Simulation summary

Task: estimate the HISS result for an O vacancy whose neighbors include 2 N in place of 2 O, near the interface of a-Al2O3 on a-InGaZnO4 (z = 0.7 Å into amorphous InGaZnO4, with z = 0 at interface 2) (remark: one site in one model; a lower structure may be missing; includes a wider rearrangement of the stack; an unsure charge correction; not checked against measurements).
Answer: passivation reaction energy (negative if exothermic) exchanging atoms with N2 molecules and O2 molecules (Fermi level at mid-gap of amorphous InGaZnO4) 5.69 eV